First-principles data

Formula, Symmetry, System, Functional, Bulk modulus [GPa]
Zr4PdSi4, C2/m, -, PET-OMat-S (machine-learned potential), 141
Zn2GePbAs4, I-42m, -, MACE-MPA-0 (machine-learned potential), 55
TaV2C2, Immm, -, DFT-PBEsol, 244
PdPtZnTe6, P312, -, MACE-MPA-0 (machine-learned potential), 48
Cs4BeAs2, R-3m, -, SevenNet-0 (machine-learned potential), 14
PbCd2ZnSe4, P1, "P1 configuration, 58% heteroatomic pairs", PET-OMat-S+D3(BJ) (machine-learned potential), 34
SnGe4Pb, P3m1, -, PET-OMAD-S (machine-learned potential), 48
Zn4N, Pm-3m, -, vdW-DF-cx, 107
SnFeH, Pmma, -, DFT-PBEsol, 120
Sr2SnTe3, P-3m1, -, DFT-HSE06, 37
Hg3ZnS2Te2, P3m1, with the lattice vectors of Cd3ZnS2Te2, SevenNet-0 (machine-learned potential), 44
TaNb2W4Ti, R-3m, -, MACE-MPA-0 (machine-learned potential), 247
Sb4S2Se3Te, Pm, -, PET-OMAD-S+D3(BJ) (machine-learned potential), 44
Cu4CdSnS6, P2/m, -, PET-OMat-S (machine-learned potential), 74
TiVS2Se2, P-3m1, -, rVV10, 40
Ba2SnGeO6, P4/mmm, -, SevenNet-l3i5 (machine-learned potential), 140
Nb11W, Immm, -, PET-MAD-S 1.6 (machine-learned potential), 113
SrPd3Cu2, P6/mmm, -, PET-OMat-S (machine-learned potential), 95
Y2TaAs3O, Immm, -, DFT-HSE06, 110
ScTlS2, R-3m, -, MACE-MPA-0 (machine-learned potential), 46
Pd4Ag5, Immm, -, MACE-MPA-0 (machine-learned potential), 110
B4As3P, P-43m, -, GFN1-xTB (tight binding), 156
BaAu3Cu2, P6/mmm, with the lattice vectors of BaPt3Cu2, MACE-MPA-0 (machine-learned potential), 126
V7Cu, I4/mmm, -, MACE-MPA-0 (machine-learned potential), 158
MgIn2HfO6, R-3, on the lattice of MgLa2HfO6, SevenNet-l3i5 (machine-learned potential), 90
Hf2Ru2SiGe3, Amm2, -, PET-OMat-S (machine-learned potential), 153
Ta2CoMo6, C2/m, -, PET-OMat-S (machine-learned potential), 219
PdAuAl2, Fm-3m, -, PET-MAD-S 1.6 (machine-learned potential), 143
Zn2CdHg2Se2Te3, P1, "P1 configuration, 59% heteroatomic pairs", Stillinger-Weber (force field), 53
GaAl3P3Sb, R3m, -, MACE-MPA-0 (machine-learned potential), 82
ReAl, Pm-3m, -, CHGNet 0.3.0 (machine-learned potential), 198
NaSr3Pd, I4mm, -, DFT-r2SCAN, 15